Simulation summary

| Compound | Case | Theory | Remark | Result |
|---|---|---|---|---|
| Hf2Si2O5N2 in the amorphous state | reaction Hf-O + H2O → Hf-OH + H-O of one molecule with one Hf-O bond, mean over 3 typical bonds | r2SCAN on r2SCAN+rVV10 geometries | the same calculation in r2SCAN+rVV10 missed its lab check on reaction energies; a learned potential made the glass; the search is unsure in glasses with a metal; many such bonds gave no path; at some sites the attacked bond doesn't fully break | overall reaction energy from the free gas molecule and guest-free glass to the product (negative if downhill) 0.61 eV |
| Mo(110) (clean surface) | reaction [C2H3O]* + Ru(EtCp)2 → EtCp* + [C2H3O]Ru(EtCp)* (Ru(EtCp)2 = bis(ethylcyclopentadienyl)ruthenium) at a full inhibitor layer of acetic acid (bound by AcOH → C2H3O* + O* + ½ H2; 3.9 per nm²), 1.54 nm² cell | r2SCAN+rVV10 | not checked against measurements; a product has no bond to the surface, and might desorb | ΔE_rxn (separated reactants → adsorbed products) 1.32 eV |